First-principles data

DFT-r2SCAN predicts that tetragonal CdHgTl2Cl2 in P-4m2, No. 115 has an average volume per atom of 29.7 Å3/atom.

SevenNet-l3i5 (machine-learned potential) predicts that orthorhombic Hf4N4SO in Cmmm, No. 65 has a VRH shear modulus G of 31.04 GPa, a Young's modulus (Voigt–Reuss–Hill average) of 85.97 GPa, a maximum zone-centre vibrational frequency of the computational cell of 733.5 cm-1, a polycrystalline Poisson's ratio ν (Hill average) of 0.385, a vL (polycrystal) of 4.785 km/s and a polycrystalline transverse sound velocity of 2.071 km/s.

PET-OMAD-S (machine-learned potential) predicts that cubic MgHg3S4 in P-43m, No. 215 has an average volume per atom of 24.5 Å3/atom.

DFT-r2SCAN gives orthorhombic CoBiS in Pmn21, No. 31 a density of 9.110 g/cm^3, a nearest-neighbor distance averaged over all atoms of 2.375 Å, a lattice parameter a of 3.689 Å, a cell length b of 4.979 Å, a lattice constant c of 5.955 Å and an avg. NN distance at the S site (3 neighbors) of 2.333 Å.

SCAN predicts that hexagonal titanium nitride in P63/mmc, No. 194 (wurtzite starting geometry) has a D(E) averaged from about 0.2 eV below to about 0.2 eV above EF of 0.475 states/eV per atom, an avg. Fermi velocity vF of 4.977 10⁵ m/s and an energy relative to the rock-salt phase of 115.7 meV/atom.

DFT-HSE06 predicts that L12 TiIr3 in Pm-3m (+2% biaxial strain in the (001) plane, other dimensions held) has a D(E) averaged from about 0.2 eV below to about 0.2 eV above EF of 0.518 states/eV per atom, an avg. Fermi velocity vF of 5.444 10⁵ m/s, a strain-induced change in total energy of 25.37 meV/atom and a mean in-plane stress (negative in compression) of 13.73 GPa.

DFT-PBEsol gives tetragonal Nb3WAl2 in P4/mmm, No. 123 a D(E) averaged from about 0.4 eV below to about 0.4 eV above EF of 0.752 states/eV per atom and a maximum zone-centre vibrational frequency of the computational cell of 326.8 cm-1.

PET-OMat-S (machine-learned potential) predicts that tetragonal Nb2PtNi in I4/mmm, No. 139 has a lowest zone-center optical phonon frequency (negative if imaginary) of 138.6 cm-1.

DFT-PBEsol predicts that rhombohedral NiAg2In4 in R-3m, No. 166 has a compression modulus of 72 GPa.

MACE-MPA-0 (machine-learned potential) predicts that hexagonal TiNiAl in P63/mmc, No. 194 has a second-order elastic constant C44 of 40.35 GPa, a polycrystalline Poisson's ratio ν (Hill average) of 0.321, a vL (polycrystal) of 6.171 km/s, a polycrystalline transverse sound velocity of 3.167 km/s and a θD from the mean sound velocity of 439.6 K.

DFT-PBEsol predicts that orthorhombic BaCaAuAg in Amm2, No. 38 has an average volume per atom of 29.2 Å3/atom.

HSEsol predicts that trigonal SrMgAg2Si2 in P-3m1, No. 164 (remark: without LO-TO splitting) has an ω_max(Γ) of 267 cm-1.